Compound, Space group, System, Method, Remark, Result
half-Heusler PtSbSc, -, point defect Se_{Sb}, HSE06, further charges may be stable, transition level above valence band (+1/0) 0.90 eV; transition level below conduction band (+1/0) 0.04 eV
N3YZr2, I4/mmm, -, r²SCAN, -, volume 12.8 Å³/atom
Pd0.5Ni0.5Si, Pnma, configurationally random alloy, r²SCAN, -, mixing energy 34.9 meV/atom; interaction parameter 0.279 eV per shared site; density 6.86 g/cm³; volume above Vegard's law 0.9 %
4H-SiC, P63mc, "Cr on C's site, site 2a at 0 0 0.19", r2SCAN with HSE06 band edges, further charges may be stable, zero phonon line (hole capture at charge 0) 2.14 eV; relaxation energy (hole capture at charge 0) 0.51 eV; mean phonon energy (hole capture at charge 0) 63 meV; lower bound on the Huang Rhys factor (hole capture at charge 0) 8.2; classical barrier to nonradiative capture (hole capture at charge 0) 1.29 eV; emission peak if radiative (hole capture at charge 0) 1.63 eV